First-principles data

Hf2PdNi3Al2 [P-4m2], Mn substituting for Ni (site 2 of 3), 1 out of 12 by DFT-HSE06 => density of states within about 0.4 eV of the Fermi level 0.433 states/eV per atom
TiPd4Al3 [R-3m], Ge substituting for Al (site 1 of 2), 1 out of 12 by DFT-HSE06 => substitution energy 1.53 eV
CoNi2 [Immm], (001) surface, 14.7 Å film by DFT-PBEsol => work function 4.75 eV
Zn4S3Te [P-4m2] by DFT-r2SCAN => calculated widest gap near the Fermi level 1.638 eV, calculated gap between filled and empty levels 1.638 eV
Pd6Ag2Cu3 [R-3m] by DFT-r2SCAN => density of states within about 0.4 eV of the Fermi level 0.687 states/eV per atom
SrMnF6 [R-3m] by DFT-HSE06 => largest spin moment on one atom 2.650 μB
Ca2Ir3O8 [R-3m], Na substituting for Ca, 1 out of 4 by DFT (LDA) (remark: doubtful: it includes the strain energy of another functional's geometry) => substitution energy 3.61 eV
MnCo3Se4 [P-43m] by AM05 => density of states within about 0.4 eV of the Fermi level 0.894 states/eV per atom, spin polarisation near the Fermi level -5.01 %, largest spin moment on one atom 1.316 μB
rhombohedral KNbO3, Rb substituting for K, 1 out of 7 by DD-r2SCANH => calculated widest gap near the Fermi level 4.409 eV, calculated gap between filled and empty levels 4.409 eV
CdZnGe2O6 [C2/c] by BEEF-vdW => electron effective mass 0.30 m_e
TiMoMn4 [F-43m], neutral Ti vacancy, 24-atom cell, from the pure elements by DFT-PBEsol => formation energy 3.89 eV
Sc2Au4ZnGa(11-20) surface [R-3m], d_slab = 6.9 Å by PET-OMat-S (machine-learned potential) => surface energy 0.95 J/m2